Computed values

Co₂AgCu₂ in C2/m, monoclinic by EAM (force field) → Hill-averaged shear modulus GH 31.25 GPa, E_VRH 86.78 GPa, νH 0.389, polycrystalline longitudinal sound velocity 4.340 km/s, transverse elastic wave velocity in the polycrystal 1.853 km/s, θD from the mean sound velocity 266.0 K
Sn₂Si₂CGe₃ in Pm, monoclinic by PET-OMat-S (machine-learned potential) → Hill-averaged shear modulus GH 42.11 GPa, E_VRH 105.2 GPa, νH 0.248, empirical Vickers hardness estimate 6.358 GPa
CsSnICl2 in P4/mmm by PBEsol → Hill-averaged shear modulus GH 9.49 GPa, E_VRH 25.03 GPa, ω_max(Γ) of the simulation cell 82.15 cm-1, νH 0.319, polycrystalline longitudinal sound velocity 3.014 km/s, transverse elastic wave velocity in the polycrystal 1.556 km/s
CsKPdF6 in F-43m by PET-MAD-S 1.6 (machine-learned potential) → Hill-averaged shear modulus GH 5.79 GPa, E_VRH 15.84 GPa, ω_max(Γ) of the simulation cell 589.0 cm-1, νH 0.367, polycrystalline longitudinal sound velocity 2.628 km/s, transverse elastic wave velocity in the polycrystal 1.203 km/s